Formula & Case & Method & Remark & ΔBE(Hf 4f7/2) vs. the substrate peak [eV] & Hf 4f7/2 initial-state shift vs. the substrate line [eV] & Hf 4f7/2 core-level shift from the substrate line (final-state part only) [eV] \\
\hline
amine-functionalized monoclinic HfO$_{2}$(001) bearing 3.8 bridging NH$_{2}$ and 3.8 bridging OH groups per square nanometer & surface Hf atom (bonded to 5 O and N, and to P of the adsorbate; 1.3 Å below the adsorbate-free surface's top heavy atom) beside intact adsorbed PH3, at a coverage of 0.95/nm² & r2SCAN ΔSCF on r2SCAN+rVV10 geometries & its lab check passed, but had no case like this; the surface is metastable, as it has a lower form; less sure for a transition metal in a compound & -0.23 & -0.32 & 0.09 \\